First-principles data

* NbMoSi2C4 in P3m1, molybdenum-site aluminum (Al_Mo), site fraction 1/4: r2SCAN+SOC substitution energy -1.46 eV
* AlGe27C4 in Cm: HSE12s density of states within about 0.4 eV of the Fermi level 0.092 states/eV per atom
* TaNbMoP3 in Amm2, (010) surface, 8.1 Å film: GGA-PBEsol (remark: doubtful: the cells may differ in a second way, such as a distortion that only some of them made, so their differences needn't come from the stated change) surface energy 2.73 J/m²
* MnFe4 in I4/mmm, (001) surface, 21.0 Å film: PBEsol+DMFT largest lasting moment of a d shell in the paramagnet 2.618 μB, largest instantaneous moment of a d shell 2.820 μB
* BaHfAs2 in R-3m: PET-OMat-S (machine-learned potential) shear modulus (Hill average) 37.52 GPa, Young's modulus (Hill average) 94.37 GPa, elastic constant C11 107.5 GPa, elastic constant C12 32.99 GPa, elastic constant C13 47.25 GPa, elastic constant C33 116.9 GPa
* Cu in Fm-3m: AM05 density of states within about 0.4 eV of the Fermi level 0.298 states/eV per atom
* TiSi2 in P3212, Nb substituting for Ti, 1 in 9: r²SCAN density of states within about 0.4 eV of the Fermi level 0.360 states/eV per atom
* CoSi31 in P1, intermediate pair configuration: GGA-PBEsol (remark: doubtful: a label or description may not fit the structure that was computed) interaction energy of the pair (negative for attraction) 0.291 eV
* Mg2Sc2MnS6 in C2/m: optPBE-vdW largest spin moment on one atom 4.277 μB
* AuIn in Cmcm, (001)-oriented surface, 10.7 Å thin film: GGA-PBEsol work function 4.47 eV
* AgHg2InS4 in Cm, (010) surface, 6.2 Å film: MS-PBEl (remark: doubtful: it includes the strain energy of another functional's geometry) surface energy 0.07 J/m²
* ordered In0.5Al0.5O in R-3m, neutral indium vacancy (V_In), simulation box of 28 atoms: HSE12s computed gap between filled and empty levels 0.000 eV